{"formula": "RhNiZn2", "sg": "P4/mmm", "xc": "DFT-LDA", "wavenumber of the lowest-lying optical phonon at the Brillouin zone centre (negative if imaginary) [cm^-1]": 88.09}
{"formula": "TiCuCoAl", "sg": "F-43m", "case": "on the lattice of TiIrCoAl", "xc": "PET-OMat-S (machine-learned potential)", "wavenumber of the lowest-lying optical phonon at the Brillouin zone centre (negative if imaginary) [cm^-1]": 105.0}
{"formula": "SnGe3Si6", "sg": "Imm2", "case": "(100) biaxial strain, ε = +3%", "xc": "BEEF-vdW", "remark": "doubtful: differences from other cells or methods may come from unequal k-meshes, smearings or other settings", "wavenumber of the lowest-lying optical phonon at the Brillouin zone centre (negative if imaginary) [cm^-1]": 52.79}
{"formula": "CsKBe2Br6", "sg": "Cm", "case": "(100) biaxial strain, ε = -1.5%", "xc": "DFT (PBEsol)", "wavenumber of the lowest-lying optical phonon at the Brillouin zone centre (negative if imaginary) [cm^-1]": 14.25, "one-third of the trace of the high-frequency dielectric tensor": 3.018, "long-wavelength index of refraction (isotropic average)": 1.737}
{"formula": "BeCd4Se2Te3", "sg": "Cm", "xc": "r2SCAN meta-GGA", "wavenumber of the lowest-lying optical phonon at the Brillouin zone centre (negative if imaginary) [cm^-1]": 30.85}
{"formula": "Y2ZnGeN4", "sg": "I-4", "xc": "PET-OMAD-S (machine-learned potential)", "wavenumber of the lowest-lying optical phonon at the Brillouin zone centre (negative if imaginary) [cm^-1]": 128.8}
{"formula": "CuMn2InTe4", "sg": "I-42m", "xc": "MACE-MPA-0+D3(BJ) (machine-learned potential)", "wavenumber of the lowest-lying optical phonon at the Brillouin zone centre (negative if imaginary) [cm^-1]": 43.99}
{"formula": "CdZnSeTe", "sg": "P3m1", "xc": "DFT (PBEsol)", "wavenumber of the lowest-lying optical phonon at the Brillouin zone centre (negative if imaginary) [cm^-1]": 19.71}
{"formula": "In4BAs5", "sg": "R3m", "case": "cell parameters taken from In4BSb5", "xc": "r2SCAN meta-GGA", "wavenumber of the lowest-lying optical phonon at the Brillouin zone centre (negative if imaginary) [cm^-1]": -88.23}
{"formula": "Ir2AlSi", "sg": "Fm-3m", "xc": "rev-vdW-DF2", "wavenumber of the lowest-lying optical phonon at the Brillouin zone centre (negative if imaginary) [cm^-1]": 116.9}
{"formula": "Mn3ZnS2Te2", "sg": "R3m", "xc": "PET-OMat-S (machine-learned potential)", "remark": "not the ground state", "wavenumber of the lowest-lying optical phonon at the Brillouin zone centre (negative if imaginary) [cm^-1]": 16.11}
{"formula": "TiIrGe", "sg": "P-6m2", "case": "+1.5% uniaxial strain along [0001], other dimensions held", "xc": "r2SCAN meta-GGA", "wavenumber of the lowest-lying optical phonon at the Brillouin zone centre (negative if imaginary) [cm^-1]": 109.6}
{"formula": "Cs2NaRhF6", "sg": "Fm-3m", "case": "(001) biaxial strain, ε = +4.5%", "xc": "r2SCAN meta-GGA", "wavenumber of the lowest-lying optical phonon at the Brillouin zone centre (negative if imaginary) [cm^-1]": 66.30, "one-third of the trace of the high-frequency dielectric tensor": 2.411, "long-wavelength index of refraction (isotropic average)": 1.553, "refractive index difference ne − no": -0.006}
{"formula": "HgPbSn2S3Se", "sg": "Pm", "xc": "PET-OMAD-S (machine-learned potential)", "wavenumber of the lowest-lying optical phonon at the Brillouin zone centre (negative if imaginary) [cm^-1]": 14.01}
{"formula": "NiCu2In4", "sg": "R-3m", "xc": "HSE06 hybrid DFT", "wavenumber of the lowest-lying optical phonon at the Brillouin zone centre (negative if imaginary) [cm^-1]": 71.47}
{"formula": "Ca2SnSe3", "sg": "P-3m1", "xc": "PET-OMAD-S (machine-learned potential)", "wavenumber of the lowest-lying optical phonon at the Brillouin zone centre (negative if imaginary) [cm^-1]": 60.00, "lattice thermal conductivity at 300 K, averaged over x, y and z [W/(m·K)]": 2.276, "phonon thermal conductivity perpendicular to the c-axis at 300 K [W/(m·K)]": 2.374, "lattice contribution to the c-axis thermal conductivity at 300 K [W/(m·K)]": 2.081, "average lattice thermal conductivity of the isotopically pure crystal at 300 K [W/(m·K)]": 2.314}
{"formula": "CaZrSi2O7", "sg": "C2", "xc": "r2SCAN meta-GGA", "wavenumber of the lowest-lying optical phonon at the Brillouin zone centre (negative if imaginary) [cm^-1]": 82.77, "one-third of the trace of the high-frequency dielectric tensor": 3.171, "long-wavelength index of refraction (isotropic average)": 1.781, "experiment": "refractive index = 1.736 (gittinsite, at 589 nm)"}
{"formula": "CsMgInBr2Cl4", "sg": "C2", "xc": "r2SCAN meta-GGA", "wavenumber of the lowest-lying optical phonon at the Brillouin zone centre (negative if imaginary) [cm^-1]": 36.20, "one-third of the trace of the high-frequency dielectric tensor": 2.643, "long-wavelength index of refraction (isotropic average)": 1.626}
{"formula": "Sr2CuIn3", "sg": "Cm", "xc": "PET-OMat-S (machine-learned potential)", "wavenumber of the lowest-lying optical phonon at the Brillouin zone centre (negative if imaginary) [cm^-1]": 55.11}
{"formula": "InAl3Sb4", "sg": "R3m", "case": "on the lattice of GaAl3Sb4", "xc": "r2SCAN meta-GGA", "wavenumber of the lowest-lying optical phonon at the Brillouin zone centre (negative if imaginary) [cm^-1]": 32.33}
{"formula": "LaAg2", "sg": "I4/mmm", "xc": "r2SCAN meta-GGA", "wavenumber of the lowest-lying optical phonon at the Brillouin zone centre (negative if imaginary) [cm^-1]": 91.74}
{"formula": "In4Al3P6Sb", "sg": "Cm", "xc": "r2SCAN meta-GGA", "wavenumber of the lowest-lying optical phonon at the Brillouin zone centre (negative if imaginary) [cm^-1]": 55.64, "one-third of the trace of the high-frequency dielectric tensor": 9.122, "long-wavelength index of refraction (isotropic average)": 3.020}
{"formula": "BaGeO3", "sg": "R-3", "xc": "r2SCAN meta-GGA", "wavenumber of the lowest-lying optical phonon at the Brillouin zone centre (negative if imaginary) [cm^-1]": 95.82, "one-third of the trace of the high-frequency dielectric tensor": 3.851, "long-wavelength index of refraction (isotropic average)": 1.962, "refractive index difference ne − no": -0.051, "experiment": "BaGeO3 (hexagonal): refractive index = 1.726 (at 589 nm, greatest principal value)"}
{"formula": "Si5C", "sg": "P3m1", "case": "-1.6% biaxial strain in the (0001) plane", "xc": "Tersoff (force field)", "wavenumber of the lowest-lying optical phonon at the Brillouin zone centre (negative if imaginary) [cm^-1]": 122.4}
{"formula": "Sn2Pb2CGe3", "sg": "Pmm2", "xc": "MACE-MPA-0 (machine-learned potential)", "wavenumber of the lowest-lying optical phonon at the Brillouin zone centre (negative if imaginary) [cm^-1]": 37.88}
{"formula": "BaGa", "sg": "R-3m", "case": "+1.5% uniaxial strain along [11-20]", "xc": "PET-OMat-S (machine-learned potential)", "wavenumber of the lowest-lying optical phonon at the Brillouin zone centre (negative if imaginary) [cm^-1]": 29.82}
{"formula": "Ni6Te3Se", "sg": "R3", "xc": "r2SCAN meta-GGA", "wavenumber of the lowest-lying optical phonon at the Brillouin zone centre (negative if imaginary) [cm^-1]": 105.4}
{"formula": "Sn2CGe", "sg": "P6_3mc", "xc": "DFT (PBEsol)", "wavenumber of the lowest-lying optical phonon at the Brillouin zone centre (negative if imaginary) [cm^-1]": 35.14}
{"formula": "Ag2CdThTe4", "sg": "P2/m", "xc": "r2SCAN meta-GGA", "wavenumber of the lowest-lying optical phonon at the Brillouin zone centre (negative if imaginary) [cm^-1]": -35.04}
{"formula": "NiGe", "sg": "P2_13", "xc": "HSE06 hybrid DFT", "wavenumber of the lowest-lying optical phonon at the Brillouin zone centre (negative if imaginary) [cm^-1]": 79.01}
{"formula": "AgHg2AlS4", "sg": "I-42m", "xc": "HSE06 hybrid DFT", "wavenumber of the lowest-lying optical phonon at the Brillouin zone centre (negative if imaginary) [cm^-1]": 30.13}
{"formula": "Ca3Pb6BiSb2", "sg": "C2/m", "xc": "r2SCAN meta-GGA", "wavenumber of the lowest-lying optical phonon at the Brillouin zone centre (negative if imaginary) [cm^-1]": 16.88}